DFT results

r2SCAN+rVV10 run on Na4HgSe3 (Cc) finished: mean atoms-in-molecules (AIM) basin volume for Na = 10.8 Å³, mean atoms-in-molecules (AIM) basin volume for Hg = 32.5 Å³, mean atoms-in-molecules (AIM) basin volume for Se = 48.5 Å³
r2SCAN+rVV10 run on Cs₆OCl₄ (R-3c) finished: mean atoms-in-molecules (AIM) basin volume for Cs = 37.6 Å³, mean atoms-in-molecules (AIM) basin volume for O = 18.3 Å³, mean atoms-in-molecules (AIM) basin volume for Cl = 38.0 Å³
r2SCAN+rVV10 run on C9H9N5O (P-1) finished: mean atoms-in-molecules (AIM) basin volume for C = 9.2 Å³, mean atoms-in-molecules (AIM) basin volume for H = 5.0 Å³, mean atoms-in-molecules (AIM) basin volume for O = 16.8 Å³, mean atoms-in-molecules (AIM) basin volume for N = 13.9 Å³
r2SCAN+rVV10 run on CsH6I3 (P-1) finished: mean atoms-in-molecules (AIM) basin volume for Cs = 40.8 Å³, mean atoms-in-molecules (AIM) basin volume for H = 8.6 Å³, mean atoms-in-molecules (AIM) basin volume for I = 53.7 Å³
r²SCAN run on CsInHfF₆ (P312) finished: mean atoms-in-molecules (AIM) basin volume for Cs = 39.1 Å³, mean atoms-in-molecules (AIM) basin volume for In = 31.5 Å³, mean atoms-in-molecules (AIM) basin volume for Hf = 9.8 Å³, mean atoms-in-molecules (AIM) basin volume for F = 18.4 Å³
r2SCAN+rVV10 run on K3NpSb2Te6 (C2/m) finished: mean atoms-in-molecules (AIM) basin volume for K = 22.6 Å³, mean atoms-in-molecules (AIM) basin volume for Np = 24.3 Å³, mean atoms-in-molecules (AIM) basin volume for Sb = 25.4 Å³, mean atoms-in-molecules (AIM) basin volume for Te = 47.6 Å³
r²SCAN run on Ag₂OF₂ (C2/m) finished: mean atoms-in-molecules (AIM) basin volume for Ag = 17.9 Å³, mean atoms-in-molecules (AIM) basin volume for O = 13.4 Å³, mean atoms-in-molecules (AIM) basin volume for F = 13.4 Å³
r²SCAN run on NaEuPd₄ (F-43m) finished: mean atoms-in-molecules (AIM) basin volume for Na = 8.7 Å³, mean atoms-in-molecules (AIM) basin volume for Eu = 19.2 Å³, mean atoms-in-molecules (AIM) basin volume for Pd = 21.0 Å³
r²SCAN run on strontium tetrahydroborate (Pbcn) finished: mean atoms-in-molecules (AIM) basin volume for Sr = 18.4 Å³, mean atoms-in-molecules (AIM) basin volume for B = 3.8 Å³, mean atoms-in-molecules (AIM) basin volume for H = 10.5 Å³
r²SCAN run on Ca₂H₃Cl (P-3m1) finished: mean atoms-in-molecules (AIM) basin volume for Ca = 12.9 Å³, mean atoms-in-molecules (AIM) basin volume for H = 9.8 Å³, mean atoms-in-molecules (AIM) basin volume for Cl = 28.7 Å³
r2SCAN+rVV10 run on Cs₂ThSe₃ (C2/m) finished: mean atoms-in-molecules (AIM) basin volume for Cs = 39.2 Å³, mean atoms-in-molecules (AIM) basin volume for Th = 23.0 Å³, mean atoms-in-molecules (AIM) basin volume for Se = 40.8 Å³
r2SCAN+rVV10 run on Cs₃NaCe₃Te₈ (R-3m) finished: mean atoms-in-molecules (AIM) basin volume for Cs = 41.3 Å³, mean atoms-in-molecules (AIM) basin volume for Na = 10.3 Å³, mean atoms-in-molecules (AIM) basin volume for Ce = 21.5 Å³, mean atoms-in-molecules (AIM) basin volume for Te = 51.6 Å³
r²SCAN run on Mg₄RhPdSi₂ (P-6m2) finished: mean atoms-in-molecules (AIM) basin volume for Mg = 6.4 Å³, mean atoms-in-molecules (AIM) basin volume for Rh = 33.9 Å³, mean atoms-in-molecules (AIM) basin volume for Pd = 31.4 Å³, mean atoms-in-molecules (AIM) basin volume for Si = 21.9 Å³
r²SCAN run on Mg₂Ru₂Sn (P4/mbm) finished: mean atoms-in-molecules (AIM) basin volume for Mg = 6.3 Å³, mean atoms-in-molecules (AIM) basin volume for Ru = 27.2 Å³, mean atoms-in-molecules (AIM) basin volume for Sn = 24.4 Å³
r2SCAN+rVV10 run on K₂PuS₃ (C2/m) finished: mean atoms-in-molecules (AIM) basin volume for K = 21.0 Å³, mean atoms-in-molecules (AIM) basin volume for Pu = 19.3 Å³, mean atoms-in-molecules (AIM) basin volume for S = 33.8 Å³
r²SCAN run on Ca2Ni4GeSi (P-3m1) finished: mean atoms-in-molecules (AIM) basin volume for Ca = 14.4 Å³, mean atoms-in-molecules (AIM) basin volume for Ni = 16.9 Å³, mean atoms-in-molecules (AIM) basin volume for Ge = 20.6 Å³, mean atoms-in-molecules (AIM) basin volume for Si = 19.6 Å³
r²SCAN run on SrPb (Cmcm) finished: mean atoms-in-molecules (AIM) basin volume for Sr = 23.2 Å³, mean atoms-in-molecules (AIM) basin volume for Pb = 49.9 Å³
r²SCAN run on Sc₂RhZn₃ (R-3m) finished: mean atoms-in-molecules (AIM) basin volume for Sc = 11.9 Å³, mean atoms-in-molecules (AIM) basin volume for Rh = 23.2 Å³, mean atoms-in-molecules (AIM) basin volume for Zn = 16.8 Å³
r2SCAN+rVV10 run on TlInThCl6 (P-31c) finished: mean atoms-in-molecules (AIM) basin volume for Tl = 33.3 Å³, mean atoms-in-molecules (AIM) basin volume for In = 32.5 Å³, mean atoms-in-molecules (AIM) basin volume for Th = 20.2 Å³, mean atoms-in-molecules (AIM) basin volume for Cl = 35.5 Å³
r²SCAN run on Rb₂MoO₂F₄ (Ama2) finished: mean atoms-in-molecules (AIM) basin volume for Rb = 24.6 Å³, mean atoms-in-molecules (AIM) basin volume for Mo = 8.6 Å³, mean atoms-in-molecules (AIM) basin volume for O = 16.4 Å³, mean atoms-in-molecules (AIM) basin volume for F = 15.0 Å³
r2SCAN+rVV10 run on Cs₂HgZn₂Cl₆ (P-1) finished: mean atoms-in-molecules (AIM) basin volume for Cs = 37.9 Å³, mean atoms-in-molecules (AIM) basin volume for Hg = 45.4 Å³, mean atoms-in-molecules (AIM) basin volume for Zn = 12.5 Å³, mean atoms-in-molecules (AIM) basin volume for Cl = 32.8 Å³
r²SCAN run on Fe5Si (P4/mmm) finished: mean atoms-in-molecules (AIM) basin volume for Fe = 11.4 Å³, mean atoms-in-molecules (AIM) basin volume for Si = 12.1 Å³
r²SCAN run on Pd₇Cu₂Ag₃ (Fmmm) finished: mean atoms-in-molecules (AIM) basin volume for Pd = 15.8 Å³, mean atoms-in-molecules (AIM) basin volume for Cu = 11.8 Å³, mean atoms-in-molecules (AIM) basin volume for Ag = 15.1 Å³
r²SCAN run on ZrNbB4 (P6/mmm) finished: mean atoms-in-molecules (AIM) basin volume for Zr = 11.7 Å³, mean atoms-in-molecules (AIM) basin volume for Nb = 11.5 Å³, mean atoms-in-molecules (AIM) basin volume for B = 8.8 Å³
r²SCAN run on ZnGa3Al4 (Imm2) finished: mean atoms-in-molecules (AIM) basin volume for Zn = 18.5 Å³, mean atoms-in-molecules (AIM) basin volume for Ga = 20.6 Å³, mean atoms-in-molecules (AIM) basin volume for Al = 14.1 Å³
r²SCAN run on Ca2MgAg3Ga4 (P-4m2) finished: mean atoms-in-molecules (AIM) basin volume for Ca = 14.9 Å³, mean atoms-in-molecules (AIM) basin volume for Mg = 7.2 Å³, mean atoms-in-molecules (AIM) basin volume for Ag = 25.8 Å³, mean atoms-in-molecules (AIM) basin volume for Ga = 23.4 Å³
r2SCAN+rVV10 run on LaSnTe (P4/nmm) finished: mean atoms-in-molecules (AIM) basin volume for La = 23.1 Å³, mean atoms-in-molecules (AIM) basin volume for Sn = 32.5 Å³, mean atoms-in-molecules (AIM) basin volume for Te = 38.7 Å³
r²SCAN run on HoNi2B2C (I4/mmm) finished: mean atoms-in-molecules (AIM) basin volume for Ho = 13.8 Å³, mean atoms-in-molecules (AIM) basin volume for Ni = 11.7 Å³, mean atoms-in-molecules (AIM) basin volume for B = 6.5 Å³, mean atoms-in-molecules (AIM) basin volume for C = 13.6 Å³
r²SCAN run on Co2NiGe (P4/mmm) finished: mean atoms-in-molecules (AIM) basin volume for Co = 10.7 Å³, mean atoms-in-molecules (AIM) basin volume for Ni = 11.2 Å³, mean atoms-in-molecules (AIM) basin volume for Ge = 12.9 Å³
r²SCAN run on RaY2Si3O10 (P21/m) finished: mean atoms-in-molecules (AIM) basin volume for Ra = 28.1 Å³, mean atoms-in-molecules (AIM) basin volume for Y = 12.7 Å³, mean atoms-in-molecules (AIM) basin volume for Si = 2.8 Å³, mean atoms-in-molecules (AIM) basin volume for O = 15.9 Å³
r2SCAN+U run on CuCrSbO₆ (P4₂nm) finished: mean atoms-in-molecules (AIM) basin volume for Cu = 7.7 Å³, mean atoms-in-molecules (AIM) basin volume for Cr = 6.7 Å³, mean atoms-in-molecules (AIM) basin volume for Sb = 8.8 Å³, mean atoms-in-molecules (AIM) basin volume for O = 11.5 Å³
r²SCAN run on Ti₅Zn₂In (I4/mmm) finished: mean atoms-in-molecules (AIM) basin volume for Ti = 14.0 Å³, mean atoms-in-molecules (AIM) basin volume for Zn = 19.2 Å³, mean atoms-in-molecules (AIM) basin volume for In = 26.5 Å³